## MoNiAl (Imma)
DFT (r2SCAN) results
density of states within about 0.2 eV of the Fermi level: 0.535 states/eV per atom
Drude plasma energy (mean over directions): 3.387 eV
resistivity times mean free path, ρλ (mean over directions): 15.36 10⁻¹⁶ Ω m²

## In2Pb (C2/m)
hybrid DFT (HSE06) results
density of states within about 0.2 eV of the Fermi level: 0.387 states/eV per atom

## SrMgPtGe2 (I-4m2), +2.25% biaxial strain in the (001) plane, other dimensions held
hybrid DFT (HSE06) results
density of states within about 0.2 eV of the Fermi level: 0.292 states/eV per atom
energy relative to the unstrained cell: 10.51 meV/atom
mean in-plane stress, positive in tension: 3.427 GPa

## CrB-type NbB, +3% shear, axes [001] and [010]
optB86b-vdW results
density of states within about 0.2 eV of the Fermi level: 0.240 states/eV per atom
mean Fermi velocity: 5.894 10⁵ m/s
energy relative to the unstrained cell: 6.165 meV/atom
shear stress: 5.754 GPa

## MoFe2ScN (P4/mmm), on the lattice of MoFe2GaN
DFT (LDA) results
density of states within about 0.2 eV of the Fermi level: 1.269 states/eV per atom
spin polarisation near the Fermi level: -37.86 %
largest spin moment on one atom: 1.338 μB

## ZrTa2Ga4 (I4/mmm)
DFT (r2SCAN) results
density of states within about 0.2 eV of the Fermi level: 0.223 states/eV per atom

## L21 MnFe2Ga (Fm-3m)
HSEsol results
remark: not the ground state
density of states within about 0.2 eV of the Fermi level: 0.674 states/eV per atom
spin polarisation near the Fermi level: -66.89 %
largest spin moment on one atom: 3.893 μB

## NbSi3CGe3 (R3m)
DFT (r2SCAN) results
density of states within about 0.2 eV of the Fermi level: 0.390 states/eV per atom

## ScTiZn4Al2 (P4/mmm, tetragonal)
DFT-PBEsol results
density of states within about 0.2 eV of the Fermi level: 0.651 states/eV per atom
spin polarisation near the Fermi level: 16.03 %
elastic constant C11: 147.1 GPa
elastic constant C12: 54.04 GPa
elastic constant C13: 91.27 GPa
elastic constant C33: 121.6 GPa

## ω-Fe
hybrid DFT (HSE06) results
density of states within about 0.2 eV of the Fermi level: 0.421 states/eV per atom
spin polarisation near the Fermi level: -48.26 %
largest spin moment on one atom: 3.282 μB
experimental value: Fe (γ (fcc), Fm-3m): ordered moment = 0.7 μB (for Fe, approximate, metastable γ-Fe at low temperature)

## BAl3PSb3 (R3m, rhombohedral)
DFT (LDA) results
density of states within about 0.2 eV of the Fermi level: 0.084 states/eV per atom

## Nb2AlC (R3m, rhombohedral)
DFT-PBEsol results
density of states within about 0.2 eV of the Fermi level: 0.387 states/eV per atom
mean Fermi velocity: 4.873 10⁵ m/s

## Ru2Al3 (I4/mmm, tetragonal), +1.12% shear, axes [100] and [001]
vdW-DF-C09 results
density of states within about 0.2 eV of the Fermi level: 0.285 states/eV per atom
energy relative to the unstrained cell: 0.648 meV/atom
shear stress: 1.338 GPa

## Sc4Ru (I4/m)
WC results
density of states within about 0.2 eV of the Fermi level: 1.128 states/eV per atom

## TiGeSi (Cmmm), on the lattice of WGeSi
hybrid DFT (HSE06) results
density of states within about 0.2 eV of the Fermi level: 0.596 states/eV per atom

## La2CuGaAl6 (P4mm)
LAK results
remark: doubtful
density of states within about 0.2 eV of the Fermi level: 0.351 states/eV per atom